Calculated properties

With r2SCAN, we obtain for FeWP$_{2}$ [#194] a volume of 13 Å³ per atom.